Computed values

crystal & space group & system & theory & remark & result \\
\hline
the aqueous cleavage of the Si-O bond of Si(OH)3-OH by HF with HCl & - & 3 further explicit waters, etchant at 1 mol/L, its parts already together, associative path & ωB97M-V/SMD//B3LYP-D4 & this method missed its lab check & largest free energy barrier at 25 °C measured from the reactants or any preceding minimum 55.8 kJ/mol; decadic logarithm of the Eyring–Polanyi rate per bond in s⁻¹ at 25 °C with the pre-formed etchant complex at 1 mol dm⁻³ 3.0 \\
gas-phase dissociation SnCl(OEt)⁺ → SnCl⁺ + OEt & - & - & ωB97M-V//ωB97X-D3(BJ) & not checked against measurements; a structure keeps a stray imaginary mode & dissociation energy D_0 1.36 eV \\
InF3(01-12) facet & - & ligand transfer F* + GeCl4 → Cl* + GeFCl3, which hands Cl to a top In atom (originally bonded to 6 F), cell area 1.17 nm² & transition-state theory on RPBE//r2SCAN+rVV10 & r2SCAN+rVV10 missed its lab check on barriers; this method's largest rise lies between other states & lg(r/s⁻¹) per free surface site at 150 °C, starting from the gas at a pressure of 1 Torr -8.0; lg(r/s⁻¹) per free surface site at 250 °C, starting from the gas at a pressure of 1 Torr -6.3; lg(r/s⁻¹) per free surface site at 350 °C, starting from the gas at a pressure of 1 Torr -5.1 \\
H2S adsorbed on fluorinated α-Al2O3(0001), with 5.1 terminal F and 5.1 bridging F per nm² & - & coverage 0.73 per nm², intact & r2SCAN+rVV10 & not checked against measurements & adsorption energy E_ads (negative = exothermic) -0.69 eV \\
Ge (germanium) & - & H_i–Sn_Ge complex, spin state with total moment 1 μB for defect charge 0 and 0 μB for defect charge -1 & DD-r2SCAN + one-dimensional multiphonon theory with HSE06 coupling & one charge is never the lowest (negative U); from an extrapolated curve; near or past the s-wave limit, so it only shows fast capture; such values missed their lab check badly, and real capture can be far faster & hole capture cross section by direct multiphonon emission at 300 K for the defect in charge state -1 3.8e-14 cm² \\
amorphous indium gallium zinc oxide with an atomic ratio of In:Ga:Zn = 3:1:1 & - & In atom (neighbours O at 2.14, 2.18, 2.24, 2.27 and 2.36 Å; H at 1.80 Å; nearest metal Ga at 3.04 Å; 1.8 Å from the defect) at an O vacancy holding one H (charge -1; as H on metal; the missing O was bonded to 3 In; nearest metals In at 1.8 Å, In at 1.9 Å, In at 2.1 Å, Ga at 3.5 Å and In at 3.7 Å) & HSE06 ΔSCF on r2SCAN geometries & not checked against measurements; a learned potential made the glass; it may ionize in a larger cell; metals trap two of the electrons, and in HSE06 such forms are almost never as stable as charge +1; without the cell's charged background, about 0.2 eV higher per unit of positive charge & core-electron binding energy shift ΔCEBE of In 3d from the In mean in the defect-free film -0.05 eV \\
amorphous indium gallium zinc oxide with an atomic ratio of In:Ga:Zn = 1:2:1 & - & O atom (of a hydroxyl; neighbours Ga at 1.87 Å (which has 4 O), Zn at 1.98 Å (4 O); H at 0.987 Å; 0.99 Å from the defect) at interstitial H (charge +1; as a hydroxyl; nearest metals Zn at 2.4 Å, Ga at 2.4 Å, In at 2.4 Å, Ga at 2.8 Å and In at 2.8 Å) & HSE06 on r2SCAN geometries & such values missed their lab check; a learned potential made the glass & NQCC C_Q for ¹⁷O -4.94 MHz; EFG tensor asymmetry 0.76 \\
non-crystalline InGaZnO4 formed by cooling at 270 kelvin per picosecond & - & hydroxyl's O at interstitial H (charge +1) & r2SCAN with a full core hole & such values missed their lab check; a learned potential made the glass; some sites include a lasting rearrangement of the glass & spread (1 s.d.) of the shift in the centre of gravity of the O K-edge absorption among 16 sites 0.31 eV; O K-edge absorption centroid shift relative to the same atom without the defect, averaged over the 3 sites coordinated by 2 In and 1 Zn 0.98 eV; O K-edge absorption centroid shift relative to the same atom without the defect, averaged over the 3 sites coordinated by 1 In and 1 Ga 1.07 eV; shift of the centroid of the O K-edge absorption (relative to the same atom without the defect, mean over the 3 sites where it's bonded to 1 In, 1 Ga and 1 Zn) 1.24 eV \\
non-crystalline In2O3 & - & O atom (bonded to 4 In; 2.91 Å from the defect) at an O vacancy (charge +2; the missing O was bonded to 4 In; nearest metals In at 1.9 Å, In at 2.3 Å, In at 2.6 Å, In at 2.8 Å and In at 3.0 Å) & r²SCAN & not checked against measurements; a learned potential made the glass; without the cell's charged background, about 0.2 eV higher per unit of positive charge; with the core hole its sign may differ & O 1s binding energy shift in the initial-state approximation, relative to the O mean in the pristine film 0.48 eV; initial-state O 1s core-level shift (CLS) from the same atom's binding energy in the pristine structure 0.18 eV \\
CHCCH adsorbate on W(110) & - & - & rev-vdW-DF2 & - & q_Bader(ads) -1.81 e; adsorbate-induced work function change, one adsorbate per 1.14 nm² -0.33 eV; maximum harmonic vibrational wavenumber of the adsorbate 2983 cm⁻¹ \\
TiSi2 (titanium disilicide) & Fddd, orthorhombic & Br_i, host Si forced off its site and replaced there by Br, exposed to 1 bar Br2 gas, compound formation suppressed & RPBE on rescaled r2SCAN geometries & not checked against measurements & common logarithm of the equilibrium Br-to-host atom ratio in solid solution at 100 °C -63.7; common logarithm of the equilibrium Br-to-host atom ratio in solid solution at 400 °C -37.5; common logarithm of the equilibrium Br-to-host atom ratio in solid solution at 800 °C -25.3 \\
C2H6(ads) on clean Pt(111) & - & molecularly adsorbed at 0.94 per nm² & r2SCAN+rVV10 & - & min. d(H–Pt), adsorbate H to surface Pt 2.36 Å; largest change in C-H bond length on adsorption 0.015 Å; largest change in d(C–C) from the free to the adsorbed molecule -0.005 Å \\